Compound & Case & Functional & Remark & Result \\
\hline
a Ga vacancy near the interface of Si3N4 on the polar faces of Al0.25Ga0.75N & 5.8 Å into the Al0.25Ga0.75N from interface 1, the metal face, (0001), of Al0.25Ga0.75N against Si3N4, at a site bonded to 4 N & r2SCAN meta-GGA & one site in one model; the same calculation in HSE06 missed its lab check & effective correlation energy U (charge -1) 0.35 eV; effective correlation energy U (charge -2) 0.48 eV \\
an As vacancy near the interface of Al2O3 on In-terminated InAs(001) & 8.2 Å into the InAs from interface 2, the lower cation-terminated (001) face of InAs against Al2O3, at a site bonded to 4 In & r2SCAN meta-GGA & one site in one model; the same calculation in HSE06 missed its lab check & effective correlation energy U (charge +2) -0.55 eV; effective correlation energy U (charge +1) 0.98 eV; effective correlation energy U (charge 0) -0.16 eV \\
O_i point defect near the interface of a-Al2O3 on a-InGaZn4O7 & 4.4 Å into the amorphous Al2O3 from interface 1, bonded to 3 Al at charge +2, bonded to 4 Al at charge -2 & TASK & one site in one model; the defect moves or rebonds away from this site; its depth differs with its charge; the same calculation in HSE06 missed its lab check & effective correlation energy U (charge 0) 0.96 eV \\
C on Si's site near the interface of nitrided SiO2 on the polar faces of 4H-SiC & 3.9 Å into the 4H-SiC from interface 2, the C face, (000-1), of 4H-SiC against nitrided SiO2, at a site bonded to 4 C & HSE06 hybrid DFT & one site in one model; this method missed its lab check & effective correlation energy U (charge 0) 3.99 eV; effective correlation energy U (charge -1) -0.69 eV \\